Computed values

Na2LiInBrCl5 [P1] was studied in GGA-PBEsol, where its isotropic shear modulus μ (Hill approximation) equals 7.95 GPa, its VRH Young's modulus equals 20.21 GPa, its highest zone-center phonon frequency of the computed cell equals 281.4 1/cm, its formation energy referenced to the R3 phases of Na2LiInBr6 and Na2LiInCl6 equals 1.423 meV per atom, its polycrystalline Poisson's ratio ν (Hill average) equals 0.272 and its polycrystalline longitudinal sound velocity equals 3.043 km/s. LaPdSi [P-6m2] was studied in MACE-MPA-0 (machine-learned potential), where its isotropic shear modulus μ (Hill approximation) equals 25.66 GPa, its VRH Young's modulus equals 68.90 GPa, its elastic constant C11 equals 125.3 GPa, its elastic constant C12 equals 77.23 GPa, its elastic constant C13 equals 54.56 GPa and its elastic constant C33 equals 74.00 GPa. In2AlGaP2Sb2 [Pm] was studied in GGA-PBEsol, where its isotropic shear modulus μ (Hill approximation) equals 29.07 GPa, its VRH Young's modulus equals 74.78 GPa, its highest zone-center phonon frequency of the computed cell equals 360.6 1/cm, its formation energy referenced to the Pm phases of InGaPSb and InAlPSb equals 0.517 meV per atom, its polycrystalline Poisson's ratio ν (Hill average) equals 0.286 and its Vickers hardness (empirical model) equals 4.390 GPa. Within GGA-PBEsol, Hg6SSeTe4 [P3m1] is found to have an isotropic shear modulus μ (Hill approximation) of 13.25 GPa, a VRH Young's modulus of 36.15 GPa, an elastic constant C11 of 62.17 GPa, an elastic constant C12 of 38.24 GPa, an elastic constant C13 of 30.82 GPa and an elastic constant C33 of 75.26 GPa. Y6Al5InO18 [Cm] was studied in GGA-PBEsol, where its isotropic shear modulus μ (Hill approximation) equals 84.20 GPa, its VRH Young's modulus equals 217.2 GPa, its highest zone-center phonon frequency of the computed cell equals 803.0 1/cm, its formation energy referenced to the P63cm phases of YInO3 and YAlO3 equals -1.394 meV per atom, its polycrystalline Poisson's ratio ν (Hill average) equals 0.290 and its polycrystalline longitudinal sound velocity equals 7.567 km/s. Within EAM (force field), NiAu2 [I4/mmm] is found to have an isotropic shear modulus μ (Hill approximation) of 36.34 GPa, a VRH Young's modulus of 101.1 GPa, an elastic constant C11 of 211.3 GPa, an elastic constant C12 of 116.2 GPa, an elastic constant C13 of 143.2 GPa and an elastic constant C33 of 163.3 GPa. CdZr3N4 [I4/mmm] was studied in MACE-MPA-0 (machine-learned potential), where its isotropic shear modulus μ (Hill approximation) equals 103.1 GPa, its VRH Young's modulus equals 266.5 GPa, its elastic constant C11 equals 391.5 GPa, its elastic constant C12 equals 147.5 GPa, its elastic constant C13 equals 133.9 GPa and its elastic constant C33 equals 322.1 GPa. Within GGA-PBEsol, InHgF3 [Pm-3m] is found to have an isotropic shear modulus μ (Hill approximation) of 8.62 GPa, a VRH Young's modulus of 24.74 GPa, an elastic constant C11 of 100.9 GPa, an elastic constant C12 of 44.28 GPa and an elastic constant C44 of 2.73 GPa.